DFT results

With rev-vdW-DF2, we obtain for Se3 Zr1 [#11] (remark: doubtful: the gap is so narrow that the bands may be crossed or inverted) a calculated direct band gap of 0.446 eV.

Calculations on a (11$\bar{2}$0)-oriented Mo1 N2 Ti1 surface [#187] (thickness t = 5.8 Å) with PET-MAD-S 1.6 (machine-learned potential) yield a surface energy γ of 2.36 J m⁻².